First-principles data

Fr2EuP2O7 (space group No. 15) by DFT-r2SCAN => computed E$_g$^dir 0.53 eV, computed band-gap energy (incl. SOC) 0.24 eV
C13H13NOSe (space group P-1) by r2SCAN+rVV10 => per-atom electron population of the occupied C(2p) states 2.8, normalized first moment of the occupied C 2p projected density of states about the VBM -5.48 eV, per-atom electron population of the occupied H(1s) states 0.6, normalized first moment of the occupied H 1s projected density of states about the VBM -6.20 eV, per-atom electron population of the occupied O(2p) states 4.6, normalized first moment of the occupied O 2p projected density of states about the VBM -5.66 eV